formula & system & method & remark & adsorption energy (negative if bound) [eV] \\
\hline
MeSH adsorbed on bare RuAl(110) & molecular adsorption, coverage 1.00 nm⁻² & rev-vdW-DF2 & the same calculation in r2SCAN+rVV10 missed its lab check; at best metastable, as a reacted form is lower in r2SCAN+rVV10 & -1.54 \\
Hf(NEtMe)4 adsorbed on α-quartz SiO2(0001) with 9.7 geminal silanols per nm² & molecular adsorption, coverage 0.70 nm⁻² & HSE06-D3//r²SCAN+rVV10 & the same calculation in r2SCAN+rVV10 missed its lab check; at best metastable, as a reacted form is lower in r2SCAN+rVV10 & -0.80 \\
SiH3(NMe2) adsorbed on bare β-Si3N4(0001) & molecular adsorption, coverage 0.67 nm⁻² & r²SCAN+rVV10 & not checked against measurements; the surface is metastable, as it has a lower form; at best metastable, as a reacted form is lower in r2SCAN+rVV10 & -2.26 \\
BF3(ads) on a-Al2O3, OH site density 7.2 /nm² & molecular adsorption, coverage 0.90 nm⁻² & r²SCAN+rVV10 & not checked against measurements; one small patch, and a learned potential made the glass; the surface is metastable, as it has a lower form; a bond of the surface opens & -1.81 \\
HfCp(NMe2)3 adsorbed on 4H-SiC(0001), with one OH on each top Si atom & molecular adsorption, coverage 1.02 nm⁻² & ωB97M-V//r²SCAN+rVV10 & not checked against measurements; an idealized termination & -0.93 \\
adsorbed HBr on Si-terminated C54-TiSi2(111) & - & rev-vdW-DF2 & this method missed its lab check & -0.26 \\
TiCl4 adsorbed on bare zinc-blende ZnS(110) & molecular adsorption, coverage 0.82 nm⁻² & RPBE-D3//r²SCAN+rVV10 & the same calculation in r2SCAN+rVV10 missed its lab check & -0.48 \\
O2 on the TiN(111) surface passivated by 1 ML of oxygen in the next nitrogen lattice sites, a third of it O-H groups and the rest bare O & molecular adsorption, coverage 1.08 nm⁻² & RPBE & not checked against measurements; an idealized termination; at best metastable, as a reacted form is lower in r2SCAN+rVV10; a bond of the surface opens & -2.15 \\
Hf(NMe2)4 adsorbed on bare In0.5Ga0.5As(110) & coverage 0.51 per nm², intact & ωB97M-V//r²SCAN+rVV10 & the same calculation in r2SCAN+rVV10 missed its lab check; the alloy is an ordered stand-in & -2.22 \\
benzene adsorbed on amorphous Si2N2O with 1.7 NH2, 3.4 OH and 3.4 NH per nm² & molecular adsorption, coverage 0.85 nm⁻² & ωB97M-V//r²SCAN+rVV10 & not checked against measurements; one small patch, and a learned potential made the glass; the surface is metastable, as it has a lower form & -0.52 \\
H2S on dimer-reconstructed diamond(100) (2×1) with a single H on each dimer atom & molecular adsorption, coverage 0.99 nm⁻² & RPA@PBEsol//r²SCAN+rVV10 & not checked against measurements & -0.11 \\
B2H6 adsorbed on bare Si0.5Ge0.5(100), with buckled dimers (p(2×2)) & coverage 0.82 per nm², intact & HSE06-D3//r²SCAN+rVV10 & the same calculation in r2SCAN+rVV10 missed its lab check; one random arrangement of the alloy & -0.47 \\